Calculated properties

AlP(110) (F-43m) covered by YFeO3(001) (Pnma); r2SCAN+rVV10; work of separation 2.00 J/m2; shortest film–substrate distance 1.80 angstrom; interfacial dipole -1.68 eV
RuGa on GaN(0001); r2SCAN; interface energy 1.62 J/m2
β-AlGa0.75In0.25O3/β-Ga1.75Al0.25O3 heterostructure, coherently strained to (010)-oriented β-AlGa0.75In0.25O3; a dielectric-dependent hybrid + spin-orbit coupling (remark: this method failed a lab check: barrier for holes); VBO (β-AlGa0.75In0.25O3 − β-Ga1.75Al0.25O3) -0.123 eV
NdGaO3(001) (Pnma) covered by CaHCl(001) (P4/nmm); r2SCAN+rVV10; work of separation 0.55 J/m2; shortest film–substrate distance 2.48 angstrom; interfacial dipole 0.66 eV
crystalline Ta3ScN4 gate electrode on a-ZrO2, with 4.5 interfacial O atoms per nm²; r2SCAN (remark: a learned potential made the glass); work function of the metal surface exposed by separating the interface 5.511 eV
CdTe/Hg0.6875Cd0.3125S0.125Se0.0625Te0.8125 heterostructure, coherently strained to (001)-oriented MgTe; HSE06 + spin-orbit coupling; CBO (Hg0.6875Cd0.3125S0.125Se0.0625Te0.8125 − CdTe) -0.980 eV; VBO (CdTe − Hg0.6875Cd0.3125S0.125Se0.0625Te0.8125) -0.206 eV; theoretical energy gap of CdTe 1.258 eV; theoretical energy gap of Hg0.6875Cd0.3125S0.125Se0.0625Te0.8125 0.072 eV
F-43m GaP(110) on Fm-3m PbS(100); r2SCAN+rVV10 with HSE06 band edges; VBO (GaP − PbS) -0.39 eV
P-3m1 Ag2F(01-11) on P21/m V2O5(001); r2SCAN+rVV10 (remark: this method failed a lab check: work of separation); work of separation 0.69 J/m2
Fd-3m LaPt2(100) on Pm-3n Nb3Pt(100); r2SCAN+rVV10; work of separation 3.47 J/m2; shortest film–substrate distance 2.51 angstrom; contact potential difference Φ(LaPt2) − Φ(Nb3Pt) 0.20 eV
TiN(110) contact to single-layer MoTe2; r2SCAN+rVV10; work of adhesion W_adh for rigid separation 1.147 J/m2; equilibrium interlayer distance deq 2.633 angstrom; WF of the contact 3.074 eV; ΔE_vac on adding the sheet 0.958 eV
AlGa3N4(010) (Cm) [wurtzite (11-20)]/AlInP2(100) (P-4m2) [zincblende (110)] heterojunction; r2SCAN+rVV10 with HSE06 band edges; VBO (AlGa3N4 − AlInP2) -1.46 eV; CBO (AlGa3N4 − AlInP2) 0.08 eV
Pt3Sn(111) contact to single-layer Bi2Se3; r2SCAN+rVV10; work of adhesion W_adh for rigid separation 0.850 J/m2; equilibrium interlayer distance deq 2.619 angstrom; WF of the contact 5.091 eV; ΔE_vac on adding the sheet -0.154 eV
Li2Te(110) (Fm-3m)/CuInTe2(110) (I-42d) heterojunction; r2SCAN+rVV10 with HSE06 band edges; VBO (Li2Te − CuInTe2) -0.89 eV; CBO (Li2Te − CuInTe2) 1.20 eV
NiSi2 contact to ZnO(10-10); r2SCAN; interface energy 0.90 J/m2
AlGaN2(010) (Pmc2_1) [wurtzite (10-10)]/InSe(0001) (R3m) heterojunction; r2SCAN+rVV10 with HSE06 band edges; VBO (AlGaN2 − InSe) -0.89 eV; CBO (AlGaN2 − InSe) 2.38 eV
Dy on AlAs(110); r2SCAN; interface energy -3.20 J/m2
Ru(0001)/ZnO(11−20) interface; r2SCAN+rVV10 (remark: this method failed a lab check: a work of adhesion's change between two substrates); work of separation 1.85 J/m2; work of adhesion Wad (at most 2γ_metal) 1.85 J/m2; Young's contact angle 116 deg
CdSe(110) (F-43m) covered by MoO2(100) (P4_2/mnm); r2SCAN+rVV10 (remark: this method failed a lab check: work of separation); work of separation 0.59 J/m2
Nb3Ga2 contact to InAlAs2(001); r2SCAN with HSE06 band edges (remark: this method failed its lab check); n-type SBH 0.72 eV; p-type SBH 0.64 eV
K2SnCl6(100) (Fm-3m) covered by BP(100) (F-43m); r2SCAN+rVV10; work of separation 0.21 J/m2; shortest film–substrate distance 2.20 angstrom; interfacial dipole 1.70 eV
TaS2 contact to SiGe(110); r2SCAN; interface energy 0.75 J/m2
a-Hf0.6Be0.4O1.6/4H-SiC stack; r2SCAN (remark: a learned potential made the glass); mass density of the insulator 7.482 g/cm^3; electronic dielectric constant of the gate insulator 3.760
MoSi2 on Si(001), with segregated Bi; r2SCAN; interface energy 1.85 J/m2
CaMg2Sb2(0001) (P-3m1) covered by La2O2Te(103) (I4/mmm); r2SCAN+rVV10; work of separation 0.95 J/m2; shortest film–substrate distance 2.01 angstrom; interfacial dipole -0.68 eV
CoCr2O4(111) (Fd-3m) covered by Ti3Al(0001) (P6_3/mmc); r2SCAN+rVV10; shortest film–substrate distance 1.93 angstrom; interfacial dipole 0.14 eV
TaRu(101) (P4/mmm)/Ag2GeO3(011) (P2_12_12_1) contact; r2SCAN+rVV10 with HSE06 band edges (remark: this method failed a lab check: a barrier's change between two metals on one substrate); n-type SBH -0.17 eV; p-type SBH 1.41 eV
CoAl(110)/Sr-terminated SrZrO3(101) interface; r2SCAN+rVV10 (remark: this method failed a lab check: a work of adhesion's change between two substrates); work of separation 1.39 J/m2; work of adhesion Wad (at most 2γ_metal) 1.39 J/m2; Young's contact angle 119 deg
IrF3(01-12) (R-3c) covered by ZrN(100) (Fm-3m); r2SCAN+rVV10 (remark: this method failed a lab check: work of separation); work of separation 2.65 J/m2
Sb in place of Ge or Si at the interface of NiSi0.5Ge0.5(10-1) on Si0.5Ge0.5(111), 1.88×10¹⁴ per cm²; HSE06 (remark: a nearly equal site gives another shift; an idealized interface; the same calculation in r2SCAN failed its lab check); energy at the Ge site in bulk Si0.5Ge0.5 relative to the main interface site 1.05 eV; E_rel (replacing Ge, Si0.5Ge0.5 atomic layer 3, ref. main interface site) 0.74 eV; site energy w.r.t. the main interface site (substituting for Si, 1st NiSi0.5Ge0.5 atomic layer) 0.01 eV; site energy w.r.t. the main interface site (substituting for Ge, 1st NiSi0.5Ge0.5 atomic layer) 0.00 eV; energy at the Ge site in bulk NiSi0.5Ge0.5 relative to the main interface site 0.48 eV
Pt2Ga3 on Si(001); r2SCAN with HSE06 band edges (remark: this method failed its lab check); n-type SBH 0.69 eV; p-type SBH 0.43 eV
TiAl(101) (P4/mmm) covered by HfO2(011) (Pbca); r2SCAN+rVV10 (remark: an idealized interface; this method failed its lab check); clamped-ion inverse interface capacitance -1.0 m²/F; extra SiO₂-equivalent thickness with electronic screening only -0.4 angstrom
amorphous Al0.8La0.2O1.29N0.14 on GaN; r2SCAN with hybrid band edges (remark: a learned potential made the glass); hole barrier height 0.722 eV